Simulation summary

ordered RhGa0.25Al0.75 (No. 123) by PBEsol+DMFT => largest lasting moment of a d shell in the paramagnet 0.043 μB, largest instantaneous moment of a d shell 1.131 μB, mass enhancement of the quasiparticles 1.077
Cr3Ir (Pm-3n) by TM => density of states within about 0.4 eV of the Fermi level 1.380 states/eV per atom
Sr4Sb3 (No. 220), neutral Sb on the Sr site, 28-atom cell, Sr-rich by PBEsol+D3(BJ) (remark: doubtful: it includes the strain energy of another functional's geometry) => formation energy 4.38 eV
FeCoPd4Ni10 (No. 12) by DFT (PBEsol) => bulk modulus 212 GPa
InNbO4 (No. 13), substitutional Ru on the In site, 1 in 4 by DFT (PBEsol) => net spin moment of the cell 1 μB, largest spin moment on one atom 0.653 μB
Sn2PtS6 (No. 12), two-dimensional (2D) nanosheet, 2 layers by r2SCAN+rVV10 => computed band gap 1.70 eV
BaLaTe2 (No. 166), (11-20) facet, 11.6 Å film by DFT (r2SCAN) (remark: doubtful) => density of states within about 0.2 eV of the Fermi level 0.562 states/eV per atom
YbCo2 (No. 227), substitutional Ni on the Co site, 1 in 16 by DFT (LDA) (remark: doubtful: it includes the strain energy of another functional's geometry) => substitution energy -0.46 eV
ordered GeSe0.5Te0.5, two-dimensional (2D) nanosheet, under +0.75% of biaxial strain in its plane by vdW-DF-cx (remark: doubtful) => electron affinity 3.70 eV
Sc2NbSi2 (P4/mbm), Hf substituting for Nb, 1 in 6 by DFT (PBEsol) => substitution energy -0.13 eV
Ru2NiCuAl4 (No. 8) by HSE12s => density of states within about 0.4 eV of the Fermi level 0.211 states/eV per atom
Ga2Al3AsSb4 (No. 8), (010) facet, 6.4 Å film by DFT (LDA) => computed band gap 0.18 eV